DFT results

| Crystal | Space group | Case | Theory | Remark | Result |
|---|---|---|---|---|---|
| MoReS3Te | No. 6 | - | r2SCAN meta-GGA | - | density of states within about 0.4 eV of the Fermi level 0.577 states/eV per atom |
| CsNa2SbSe4 | No. 121 | neutral Sb-on-Na antisite defect (Sb_Na), 32-atom cell | AM05 | - | calculated widest gap near the Fermi level 1.082 eV; calculated gap between filled and empty levels 0.248 eV |
| Ti4Ir3 | - | slab cut parallel to the (10-10) plane, about 13 Å thick | HSE06 hybrid DFT | - | calculated band gap 0.00 eV |
| LiBa3Ru2O9 | No. 164 | neutral vacant Ba site (Va_Ba) (site 2 of 2), 30-atom cell | r2SCAN meta-GGA | - | mean outward shift of the defect site's first shell of neighbours 0.025 Å; largest shift of a host atom 0.151 Å |
| Cs2TlVF6 | - | slab cut parallel to the (110) plane, about 13 Å thick, with H for the outermost F | DFT (PBEsol) | - | height between the outermost atoms 11.79 Å; distance from a replaced site to the nearest atom of the rest of the film 1.729 Å |
| La4InCl5 | No. 2 | Se at the Cl position (Se_Cl) (site 2 of 3), 1 in 20 | GAM | doubtful: it includes the strain energy of another functional's geometry | substitution energy -0.20 eV |
| Sr2Ag2Ge | - | slab cut parallel to the (010) plane, about 12 Å thick (on the ordered crystal's own axes), with Zn for the outermost Ag | HSE06 hybrid DFT | - | work function 2.85 eV |
| GdTl9Te6 | No. 87 | - | HSE06 hybrid DFT | - | largest spin moment on one atom 6.895 μB |
| CaIrO3-type MgGeO3 | - | Pt at the Ge position (Pt_Ge), 1 in 6 | PET-OMat-S (machine-learned potential) | - | substitution energy 3.22 eV |
| HSbS2 | No. 2 | - | r²SCAN+D3(BJ) | - | lattice constant a 3.898 Å; lattice constant b 5.934 Å; lattice constant c 7.543 Å |
| α-Ta5Si3 | I4/mcm | - | rev-vdW-DF2 | - | density of states within about 0.4 eV of the Fermi level 0.378 states/eV per atom |
| IrCu3 | No. 194 | (10-10) surface, 9.0 Å film | HSE06 hybrid DFT | - | density of states within about 0.2 eV of the Fermi level 0.543 states/eV per atom |
| BaSrPt | No. 216 | Co at the Pt position (Co_Pt), 1 in 8 | MACE-MPA-0 (machine-learned potential) | - | substitution energy 3.15 eV |
| Pd3AgCu2 | P-3m1 | - | DFT (PBEsol) | - | volume 13.9 Å³ per atom |
| Y2Pd5SiGe | No. 99 | - | DFT-LDA | - | formation energy -0.95 eV per atom |
| SrLaCoH6 | No. 216 | neutral vacant Co site (Va_Co), 36-atom cell | DFT (PBEsol) | - | mean outward shift of the defect site's first shell of neighbours 0.246 Å; largest shift of a host atom 0.246 Å |
| Ag2Al2SeS3 | C2 | - | HSE06 hybrid DFT | - | elastic Debye temperature 271.3 K |
| CdZn3S3Te | Imm2 | - | HSE06 hybrid DFT | - | density 4.716 g/cm³; mean distance to the nearest neighbour 2.426 Å; lattice constant a 8.076 Å; lattice constant b 8.126 Å; lattice constant c 11.43 Å; mean distance from S to its 4 nearest neighbours 2.437 Å |
| Sr2BN2F | Pnma | P substituting for N (6-fold site), 1 in 16 | r²SCANh | - | calculated widest gap near the Fermi level 3.510 eV; calculated gap between filled and empty levels 3.510 eV |
| La2CrGa6 | Fm-3m | (110) surface, 12.6 Å film | r2SCAN meta-GGA | not the ground state | density of states within about 0.2 eV of the Fermi level 0.434 states/eV per atom; spin polarisation near the Fermi level 8.14 %; largest spin moment on one atom 3.769 μB |
| RbVBr3 | No. 194 | (10-10) surface, 12.7 Å film | DFT (PBEsol) | - | net magnetic moment 0.60 μB per atom |
| IrBiO4 | No. 2 | - | DFT-LDA | - | density of states within about 0.4 eV of the Fermi level 0.550 states/eV per atom |
| Sc3Ir2Co | No. 164 | Zr at the Sc position (Zr_Sc) (next to 1 Co and 7 Ir), 5.56% Zr | r2SCAN meta-GGA | - | density of states within about 0.4 eV of the Fermi level 0.294 states/eV per atom; largest spin moment on one atom 1.326 μB |
| PdAuO2 | P63/mmc | neutral Pd-on-Au antisite, 32-atom cell | PBEsol+DMFT | - | largest lasting moment of a d shell in the paramagnet 0.631 μB; largest instantaneous moment of a d shell 1.292 μB |